Simulation summary

| crystal | case | method | length of the new Si-H bond in the product [Å] |
|---|---|---|---|
| F-Si(110) surface with each top Si atom singly terminated | etch step (*Si)(*SiF)2SiF + H(g) → Si-H-Si, with the radical bridging the two atoms whose bond has parted (H• breaking the Si-Si chain bond), in-plane cell area of 1.25 nm² | r2SCAN+rVV10 | 1.63 |